Computed values

Calculations on SnAg2BaO4 (I222) with SevenNet-0 (machine-learned potential) yield a volume of 17.2 Å³ per atom.

With DFT-PBEsol, we obtain for PdMo (Pmma) a volume of 14.7 Å³ per atom.

Calculations on CaBaOSe (P63mc) with BEEF-vdW yield a volume of 28.6 Å³ per atom.

With SevenNet-l3i5 (machine-learned potential), we obtain for Sr2AuCu (Fm-3m) a volume of 28.2 Å³ per atom.

Calculations on PbSn3CaS5 (Imm2) with r²SCAN+rVV10 yield a volume of 24.5 Å³ per atom.

With SOGGA, we obtain for Ga6Ag2SrBa (Amm2) a volume of 21.2 Å³ per atom.

With DFT-PBEsol, we obtain for ordered In0.75Al0.25As (R3m) a volume of 26.8 Å³ per atom.

Calculations on ThCaI4Br2 (C2) with r²SCAN+D4 yield a volume of 42.5 Å³ per atom.